## dinickel phosphide (Ni2P) (Pnma)
GGA-PBEsol results
density ρ: 7.58 g/cm³
electronic DOS g(E_F): 0.71 per eV per atom
measured: Ni2P (P-62m): density = 7.33 g/cm³ (300 K)

## Mg3AlP3 (P21/c)
r²SCAN results
volume per atom: 22 Å3/atom

## Pt3Ga2Al2 (R-3m)
r²SCAN results
volume per atom: 16 Å3/atom

## Li2BaGeSe4 (I-42m)
r2SCAN+rVV10 results
ΔH_f: -1.3 eV per atom

## ZnTe (F-43m)
r2SCAN+D4 results
ΔH_f: -0.6 eV per atom
measured: formation enthalpy = -0.6177 eV/atom (zincblende, 298 K)

## Nb4VSn2Ge (I4/mcm)
r²SCAN results
volume per atom: 18 Å3/atom

## SnSe doped to 10^19 cm⁻³ with potassium, grown at 400 °C in 10^−2.5 bar of hydrogen with the anion chemical potential a fraction 1 of the way from the anion-poor to the anion-rich limit, and subsequently annealed at 275 °C
r2SCAN results
log10 of the free hole concentration p in cm⁻³: 19.76
log10 of the compensating charge density in cm⁻³: 12.87
log10 concentration at the solubility limit (at./cm³): 18.17
μ − μ_sat: 0.114 eV

## TlOCl (Pmmn)
DD-r2SCANH with spin-orbit coupling results
calculated bandgap energy: 2.6 eV

## Ni2AuSn4 (R-3m)
r²SCAN results
volume per atom: 20 Å3/atom

## BiSb3O4F12 (P1)
HSE06+D3 results
net magnetic moment μ: 0.0 Bohr magnetons per atom

## Td-tantalum iridium telluride
optB86b-vdW results
net magnetic moment μ: 0.0 Bohr magnetons per atom

## Li2Ce4N4S3 (R3m)
r2SCAN+rVV10 results
density ρ: 5.47 g/cm³
energy relative to competing phases: 28 meV/atom
atomization energy per atom: 5.63 eV per atom

## (10-11)-oriented ScB6S4 surface (R-3)
r²SCAN results
IP: 5.6 eV

## (100)-oriented K2NiP surface (Cmcm)
r²SCAN results
work function φ: 1.6 eV

## CsAc2Ag5Au (P-6m2), (0001) surface
r²SCAN results
work function φ: 1.4 eV

## Ca2MgSb2 (Pnma)
r²SCAN results
calculated bandgap energy: 0.8 eV